Computed values

Neutral B at an interstitial site in Ti3NbRu4 [P4/mmm, tetragonal] (supercell of 32 atoms) was studied in BLYP, where its density of states N(E) averaged over approximately E_F ± 0.4 eV equals 0.487 states/eV per atom.

Vanadium replacing Zr in MgZrNb2O8 [P2, monoclinic] (1/4 substitution) was studied in r2SCAN+rVV10 (remark: doubtful: it includes the strain energy of another functional's geometry), where its substitutional energy equals 3.7 eV.

The (100) surface of TaWMo4 [Cmmm] (4.5 Å film) was studied in PBEsol, where its calculated VBM–CBM gap equals 0.0 eV.

Within SevenNet-0 (machine-learned potential), Y3IrNi2Al3 [P-62m, hexagonal] is found to have an elastic constant C44 of 23.47 GPa, a Poisson's ratio ν_H in the Hill approximation of 0.398, a speed of sound (longitudinal, polycrystalline) of 4.339 km s⁻¹, an aggregate shear-wave velocity V_S of 1.790 km s⁻¹ and a θ_D^el of 227.1 K.

Within r2SCAN+SOC, the (1 1 0) surface plane of Sc4Te4Se [C2/m, monoclinic] (slab thickness = 7.5 Å) is found to have a density of states N(E) averaged over approximately E_F ± 0.2 eV of 0.650 states/eV per atom.

A neutral F interstitial in Rb4MoS4 [P-43m] (36-atom cell, from the pure elements) was studied in PBEsol, where its defect formation enthalpy ΔH_f equals -4.4 eV.

Within r2SCAN+SOC, Ag replacing Nb (7-fold site) in Nb5Se4 [I4/m, tetragonal] (1/15 substitution) (remark: doubtful: it includes the strain energy of another functional's geometry) is found to have a substitutional energy of 1.5 eV.

Within r2SCAN, N substituting for O (4-fold site) in Zn2SiO4 [P-3m1] (6.25% N) is found to have a M_tot per cell of 1 Bohr magnetons and a largest single-site spin moment (m_max) of 0.412 Bohr magnetons.